Pt2Rb3KH4 (P-4m2, tetragonal) | DFT (r2SCAN) | unit-cell parameter a: 5.703 Å | unit-cell parameter c: 8.009 Å | density ρ: 4.396 g/cm³ | average distance from each atom to its closest neighbor: 2.143 Å
rhombohedral Sb (R-3m), -3% biaxial strain in the (10-10) plane | PET-OMAD-S (machine-learned potential) | E_strain: 12.08 meV/atom | average in-plane stress (tensile positive): -2.245 GPa
NiMg5 (P4/mmm, tetragonal) | MACE-MPA-0 (machine-learned potential) | C44: 32.11 GPa | ν_VRH: 0.295 | longitudinal wave velocity of the polycrystalline aggregate: 5.418 km s⁻¹ | transverse wave speed cT in a polycrystalline solid: 2.919 km s⁻¹ | Debye temperature from elastic constants: 358.4 K
SnAl2Si3O11 (P1, triclinic) | HSE06+D3(BJ) | volume per atom: 13 Å³/atom